First-principles data

compound & space group & functional & unit-cell edge length a [Å] & lattice parameter b [Å] & length of lattice vector c [Å] & crystal density [g/cm^3] & average distance from each atom to its closest neighbor [Å] & lattice parameter β (conventional cell) [°] \\
\hline
Zr$_3$Pt$_2$Ni & P2$_1$/m & PBEsol & 5.347 & 4.239 & 9.540 & 11.18 & 2.719 & 96.72 \\